At the r2SCAN+rVV10 level, rhombohedral BiInSe2 (R3m) shows a rms displacement along one axis at 0 K (Bi) of 0.038 Å, a rms displacement along one axis at 0 K (In) of 0.053 Å and a rms displacement along one axis at 0 K (Se) of 0.047 Å.
At the r2SCAN+rVV10 level, monoclinic FeVSe3 (P21) shows an energy of formation of -0.62 eV/atom.
According to r2SCAN, orthorhombic Sr2Ir2Cu (Immm) has a quadrupole coupling size (Ir) of 169 MHz and a highest NQR line (Ir) of 85.3 MHz.
At the r2SCAN+rVV10 with HSE06 band edges level, a film of pyrite-type PtAs2(100) on tetragonal SrS2(001) (remark: this method missed its lab check) shows a valence offset (film less substrate) of -0.47 eV.
At the HSE06 level, hexagonal ErIr3B2 (P6/mmm) shows a undoped Seebeck coefficient (300 K) of -4 μV/K, a undoped Seebeck coefficient (600 K) of -9 μV/K and a undoped Seebeck coefficient (900 K) of -14 μV/K.
According to r2SCAN+rVV10, SrPtSb-type BaPtAs has a daylight through a 10 nm film of 46 %.
According to r2SCAN + spin-orbit coupling, tetragonal Sr2CrZrO6 (I4/m) has an orbital moments (spins along [1 0.92 0], Cr) of -0.042 μB.
According to r2SCAN, orthorhombic Ba3Pt2Sn7 (Cmmm) has a field gradient Vzz (Pt) of -4.33 ×10²¹ V/m² and a field gradient's asymmetry (Pt) of 0.53.
According to r2SCAN + spin-orbit coupling, CrPd2Ag (P4/mmm) has a magnetic anisotropy constant of -0.069 MJ/m³ and a magnetic anisotropy energy of -0.027 meV per magnetic atom.
According to r2SCAN, monoclinic La2AuSn2 (C2/m) has a mean field temperature of 268 K and a Curie Weiss temperature of 266 K.
According to r2SCAN, orthorhombic copper germanium selenide has a rms displacement along one axis at 0 K (Cu) of 0.053 Å, a rms displacement along one axis at 0 K (Ge) of 0.042 Å and a rms displacement along one axis at 0 K (Se) of 0.043 Å.
At the HSE06 + spin-orbit coupling level, holes in orthorhombic ZrSe5 (Cmcm) shows a Seebeck coefficient at 900 K (doping 1e+18 per cm³) of -13 μV/K.
At the r2SCAN level, Al0.7Sc0.3O1.5 on top of 4H-SiC (remark: a learned potential made the glass) shows an insulator density of 3.174 g/cm³ and an insulator's optical permittivity of 3.107.
According to r2SCAN, tetragonal MgTiIr4Zn2 (P4/mmm) has a field gradient Vzz (Ir) of -2.44 ×10²¹ V/m², a field gradient's asymmetry (Ir) of 0.32, a quadrupole coupling size (Ir) of 48.1 MHz and a highest NQR line (Ir) of 24.5 MHz.
According to r2SCAN, orthorhombic CaPt2Al5 (Immm) has a field gradient Vzz (Pt) of 5.81 ×10²¹ V/m² and a field gradient's asymmetry (Pt) of 0.03.
At the r2SCAN shifted to the HSE06 gap level, orthorhombic BaRhH3 (C2221) shows an onset of direct absorption at 10 per μm of 1.93 eV and a direct absorption at 589 nm of 18 per μm.